Calculated properties

According to HSE06 on r2SCAN geometries, an In atom (bonded to 6 O; 3.93 Å from the defect) at an O vacancy holding one H (charge +1; as H on metal; the missing O was bonded to 1 Ga and 3 Zn; nearest metals Zn at 1.8 Å, Zn at 2.0 Å, Zn at 2.3 Å, Ga at 2.9 Å and Zn at 3.4 Å) in amorphous In-Ga-Zn-O (In:Ga:Zn = 2:1:3) (remark: such values missed their lab check, which had only other elements; a learned potential made the glass) has a quadrupole coupling constant C_Q of ¹¹⁵In of -381 MHz.
According to LAK on r2SCAN geometries, an In atom (bonded to 6 O; 3.41 Å from the defect) at an O vacancy (charge 0; the missing O was bonded to 4 In; nearest metals In at 2.0 Å, In at 2.1 Å, In at 2.3 Å, In at 2.8 Å and In at 3.4 Å) in In2O3 in the amorphous state (remark: such values missed their lab check, which had only other elements; a learned potential made the glass; the structure isn't a minimum in HSE06; it may ionize in a larger cell) has a quadrupole coupling constant C_Q of ¹¹⁵In of -178 MHz.
According to DFT-r2SCAN, an In atom (bonded to 6 O; 2.66 Å from the defect) at interstitial H (charge -1; as a hydroxyl; nearest metals Zn at 2.3 Å, Ga at 2.6 Å, In at 2.7 Å, In at 2.7 Å and In at 2.8 Å) in amorphous In-Ga-Zn-O (In:Ga:Zn = 1:2:1) (remark: such values missed their lab check, which had only other elements; a learned potential made the glass; metals trap two of the electrons, and in HSE06 such forms are almost never as stable as charge +1; includes a lasting rearrangement of the glass) has a quadrupole coupling constant C_Q of ¹¹⁵In of -267 MHz and an asymmetry ηQ of the quadrupole coupling tensor of 0.67.
According to HSE06 on r2SCAN geometries, an In atom (with a share of the trapped electrons; neighbours O at 2.15, 2.19, 2.20 and 2.57 Å; nearest metal In at 2.93 Å; 1.46 Å from the defect) at an O vacancy (charge 0; the missing O was bonded to 2 In and 1 Ga; nearest metals In at 1.5 Å, In at 2.0 Å, Ga at 2.1 Å, Ga at 3.2 Å and Zn at 3.4 Å) in amorphous In-Ga-Zn-O (In:Ga:Zn = 2:1:2) (remark: such values missed their lab check, which had only other elements; a learned potential made the glass; the sign means little, as η is near 1) has a quadrupole coupling constant C_Q of ¹¹⁵In of -256 MHz and an asymmetry ηQ of the quadrupole coupling tensor of 0.91.
At the DFT-r2SCAN level, an In atom (bonded to 4 O; to 5 O without the defect; 2.47 Å from the defect) at an O vacancy (charge +2; the missing O was bonded to 1 In and 2 Ga; nearest metals Ga at 2.2 Å, Ga at 2.3 Å, In at 2.5 Å, Ga at 2.8 Å and Ga at 3.6 Å) in amorphous oxide of In and Ga in the atomic ratio 1:1 (remark: such values missed their lab check, which had only other elements; a learned potential made the glass) shows a quadrupole coupling constant C_Q of ¹¹⁵In of -145 MHz and an asymmetry ηQ of the quadrupole coupling tensor of 0.54.
According to HSE06 on r2SCAN geometries, an In atom (bonded to 6 O; 3.53 Å from the defect) at interstitial H (charge -1; as H on metal; nearest metals Ga at 1.7 Å, Ga at 1.9 Å, In at 3.3 Å, Ga at 3.4 Å and Ga at 3.4 Å) in amorphous In-Ga oxide (In:Ga = 1:2) (remark: such values missed their lab check, which had only other elements; a learned potential made the glass; usually not the lowest form at this charge) has a quadrupole coupling constant C_Q of ¹¹⁵In of 168 MHz.
According to LAK on r2SCAN geometries, an In atom (with a share of the trapped electrons; neighbours O at 2.09, 2.10 and 2.17 Å; nearest metal Zn at 2.82 Å; 4.02 Å from the defect) at interstitial H (charge -1; as a hydroxyl; nearest metals Zn at 2.2 Å, Zn at 2.4 Å, In at 2.5 Å, Zn at 2.7 Å and In at 2.7 Å) in amorphous In-Ga-Zn-O (In:Ga:Zn = 5:1:6) (remark: such values missed their lab check, which had only other elements; a learned potential made the glass; it may ionize in a larger cell; metals trap two of the electrons, and in HSE06 such forms are almost never as stable as charge +1) has a quadrupole coupling constant C_Q of ¹¹⁵In of -337 MHz and an asymmetry ηQ of the quadrupole coupling tensor of 0.50.
At the LAK on r2SCAN geometries level, an In atom (bonded to 5 O; to 6 O without the defect; 2.32 Å from the defect) at an O vacancy holding two H (charge +2; as one H on metal and a hydroxyl; the missing O was bonded to 2 In and 1 Ga; nearest metals Ga at 1.8 Å, In at 2.0 Å, In at 2.3 Å, In at 3.2 Å and In at 3.5 Å) in amorphous In-Ga-Zn-O (In:Ga:Zn = 10:1:1) (remark: such values missed their lab check, which had only other elements; a learned potential made the glass) shows a quadrupole coupling constant C_Q of ¹¹⁵In of -259 MHz.